Simulation summary

- PdNi5 (P-6m2): GGA-PBEsol total magnetic moment per atom 0.59 μB/atom
- MnFe$_2$Ni$_3$ (Amm2), (010)-oriented surface, 3.4 Å thick layer: LDA total magnetic moment per atom 1.99 μB/atom